Computed values

| Compound | Case | Theory | Remark | W 4f7/2 core-level binding energy (CLBE, Fermi-level reference, aligned to one measured peak) [eV] | Tungsten 4f7/2 core-electron binding energy shift (ΔCEBE) from the same level in the substrate [eV] |
|---|---|---|---|---|---|
| pristine tungsten (110) substrate | surface W atom (bonded to 10 W, and to 2 C and Mo of the adsorbate; 0.1 Å above the adsorbate-free surface's top heavy atom) beside intact adsorbed Mo(C6H6)2, adsorption density 0.88 nm⁻² | PBEsol ΔSCF on r2SCAN+rVV10 geometries | its lab check passed, but had no case like this; partly dissociated, with a bond stretched by over 18% | 31.37 | -0.02 |